## Hf₃TaSe₈ in P3̄m1, neutral Ta-on-Hf antisite (TaHf) (site 2 of 2), cell size N_atoms = 36
r2SCAN+D3(BJ) results
electronic density of states near the Fermi level (within about 0.4 eV): 0.317 states/eV per atom

## WAu₄ in I4/m
DFT-PBEsol results
formation energy: 0.37 eV per atom

## Co₂Ge₃(010) in C2/c, film 7.4 angstroms in thickness
DFT (r2SCAN) results
computed energy band gap: 0.00 eV

## Zr₃Au(110) in P4/mmm, film 6.8 angstroms in thickness
DFT-PBEsol results
surface energy σ: 1.79 J m-2

## BaAg2Bi2 in Cmme, In substituting for Bi (5-fold site), 1 in 12
vdW-DF-C09 results
remark: doubtful: it includes the strain energy of another functional's geometry
energy of substitution: 0.40 eV

## Nb₄SnSe₈ in F4̄3m, Sb substituting for Sn (SbSn), sublattice concentration 1/4
DFT-PBEsol results
computed ε(lowest unoccupied) − ε(highest occupied): 0.000 eV

## V5WRu4 in P4/mmm, (110) surface, 8.5 Å film
DFT (LDA) results
work function Φ: 4.65 eV

## IrCu₂In₃ in C2/m
r2SCAN+rVV10 results
average volume per atom: 16.4 Å³ per atom

## fluorite-type nickel disilicide, Re substituting for Si (ReSi), sublattice concentration 1/32
AM05 results
electronic density of states near the Fermi level (within about 0.4 eV): 0.338 states/eV per atom

## Ta₂W₂Mo(112̄0) in R3̄m, film 9.0 angstroms in thickness
hybrid DFT (HSE06) results
computed energy band gap: 0.00 eV

## cubic zirconium pyrovanadate in Pa3̄, Lu substituting for Zr (Lu_Zr), sublattice concentration 1/4
hybrid DFT (HSE06) results
remark: doubtful: it includes the strain energy of another functional's geometry
energy of substitution: 3.34 eV

## UCoGe(010) in Pnma, film 8.7 angstroms in thickness
DFT-PBEsol results
work function Φ: 3.85 eV

## Mg₇Y₃Ru in P6₃/mmc, La substituting for Y (LaY), sublattice concentration 1/12
DFT (r2SCAN) results
electronic density of states near the Fermi level (within about 0.4 eV): 0.612 states/eV per atom

## Ti₅Ru₄Al(110) in P4/mmm, film 4.3 angstroms in thickness
DFT-PBEsol results
surface energy σ: 2.38 J m-2

## PtPd₄MgGe in P4/mmm
DFT (LDA) results
electronic density of states near the Fermi level (within about 0.4 eV): 0.690 states/eV per atom

## TiNi₃Si₄ in Pmc2₁
DFT (r2SCAN) results
electronic density of states near the Fermi level (within about 0.4 eV): 0.408 states/eV per atom

## ordered Sn₀.₅Ge₀.₅Se in Cm, neutral Sn monovacancy (VSn) (site 2 of 4), cell size N_atoms = 48
HSE12 results
remark: doubtful: the cells may differ in a second way, such as a distortion that only some of them made, so their differences needn't come from the stated change
computed largest gap near EF: 0.288 eV

## Mg₆AuGa(100) in I4/mmm, film 7.4 angstroms in thickness
PET-MAD-S 1.6 (machine-learned potential) results
surface energy σ: 0.70 J m-2

## WSe₆ICl₆ in P1̄, S substituting for Se (SSe) (site 3 of 3), sublattice concentration 1/12
r2SCAN+D3(BJ) results
electronic density of states near the Fermi level (within about 0.4 eV): 0.549 states/eV per atom

## CsAuSe3 in C2/c, (001) surface, 10.6 Å film
PET-OMat-S+D3(BJ) (machine-learned potential) results
surface energy σ: 0.23 J m-2

## pyrite-type magnesium dioxide, Ag substituting for Mg (AgMg), sublattice concentration 1/16
DFT-PBEsol results
net magnetic moment of the simulation cell (spin only): 1 μB
largest atomic spin magnetic moment: 0.378 μB

## Cd2Pb2P3Sb in C2
PET-MAD-S 1.6 (machine-learned potential) results
formation energy: 0.03 eV per atom

## GeSi6C in R3m, (11-20) surface, 7.4 Å film
r2SCAN+SOC results
work function Φ: 5.06 eV

## PdGeSe4 in P-1, As substituting for Ge, 1 in 6
rev-vdW-DF2 results
electronic density of states near the Fermi level (within about 0.4 eV): 0.401 states/eV per atom